Calculated properties

RPBE//rev-vdW-DF2 run on *SiH₂Cl → *SiH₂ + *Cl on Mo₃Si(110) (Si-terminated) finished: forward barrier E_a,fwd, referenced to the adsorbed reactant = 0.19 eV
ωB97X-D3(BJ) run on gas-phase silylation Pt(CH3)2(cod) + SiH4 → Pt(SiH3)(CH3)(cod) + CH4, cod: 1,5-cyclooctadiene finished: reacting Pt-C bond length in reactant 1 = 2.06 Å, Mayer bond order of the reacting Pt-C bond in the first reactant = 0.93, q(Pt) (Hirshfeld, reactant 1) = 0.36 e, H–Si interatomic distance for the bond undergoing reaction in the second reactant = 1.48 Å, H-Si Mayer BO (reacting bond, reactant 2) = 0.96